Within DD-PBE0 on HSE06 geometries, a Ga-on-N antisite (Ga_N) in wurtzite GaN (S = 3/2 center, net charge +1, symmetry ~C3v) is found to have a combined contribution of all gallium atoms to the net spin magnetisation of 1.97 electrons and a combined contribution of all nitrogen atoms to the net spin magnetisation of 1.03 electrons.
Within r²SCAN on HSE06 geometries, a P vacancy (V_P) in zinc-blende GaP in F-43m (S = 1/2 center, net charge +2, symmetry ~C3v) (remark: this charge is never the stable one) is found to have a combined contribution of all gallium atoms to the net spin magnetisation of 0.76 electrons and a combined contribution of all phosphorus atoms to the net spin magnetisation of 0.24 electrons.
The complex formed by a substitutional N impurity at the O site and a Zn-on-Ga antisite (N_O–Zn_Ga) in InGaZnO4 (indium gallium zinc oxide) in P2/m (row-ordered Ga/Zn, charge state +3, S = 1/2, at the O site (1 Ga + 3 In, average distance 2.15 Å), approximately C1 symmetry) was studied in HSE06, where its combined contribution of all gallium atoms to the net spin magnetisation equals 0.00 electrons, its combined contribution of all indium atoms to the net spin magnetisation equals 0.02 electrons, its combined contribution of all nitrogen atoms to the net spin magnetisation equals 0.62 electrons, its combined contribution of all oxygen atoms to the net spin magnetisation equals 0.34 electrons and its combined contribution of all zinc atoms to the net spin magnetisation equals 0.02 electrons.
Interstitial N in β-Ga2O3 in C2/m (charge 0, spin 1/2, about C1 symmetry) was studied in PBEsol on HSE06 geometries, where its combined contribution of all gallium atoms to the net spin magnetisation equals 0.04 electrons, its combined contribution of all nitrogen atoms to the net spin magnetisation equals 0.61 electrons and its combined contribution of all oxygen atoms to the net spin magnetisation equals 0.35 electrons.
Within HSE06, a substitutional Ga impurity at the Hf site (Ga_Hf) in ordered Hf0.5Zr0.5O2 in Pc (ferroelectric orthorhombic phase with alternating (001) planes of Hf and Zr, q = -2, S = 1/2, near-C1 symmetry) (remark: this charge is never the stable one) is found to have a combined contribution of all gallium atoms to the net spin magnetisation of 0.49 electrons, a combined contribution of all hafnium atoms to the net spin magnetisation of 0.04 electrons, a combined contribution of all oxygen atoms to the net spin magnetisation of 0.38 electrons and a combined contribution of all zirconium atoms to the net spin magnetisation of 0.09 electrons.
Ga on Si's site next to a vacancy of Si in diamond cubic Si in Fd-3m (charge -1, spin 1, about C3v symmetry) was studied in HSE06, where its combined contribution of all gallium atoms to the net spin magnetisation equals -0.01 electrons and its combined contribution of all silicon atoms to the net spin magnetisation equals 2.01 electrons.
Ga on Si's site next to N on O's site in alpha-quartz SiO2 in P3221 (charge 0, spin 1, about C1 symmetry) was studied in DD-PBE0 on HSE06 geometries, where its combined contribution of all gallium atoms to the net spin magnetisation equals 0.00 electrons, its combined contribution of all nitrogen atoms to the net spin magnetisation equals 1.86 electrons, its combined contribution of all oxygen atoms to the net spin magnetisation equals 0.13 electrons and its combined contribution of all silicon atoms to the net spin magnetisation equals 0.01 electrons.
A substitutional Ga impurity at the Ti site (Ga_Ti) in rutile (TiO2) (net charge +1, S = 1 spin state, roughly Cs-symmetric) was studied in PBEsol on HSE06 geometries, where its combined contribution of all gallium atoms to the net spin magnetisation equals -0.01 electrons, its combined contribution of all oxygen atoms to the net spin magnetisation equals 2.17 electrons and its combined contribution of all titanium atoms to the net spin magnetisation equals -0.16 electrons.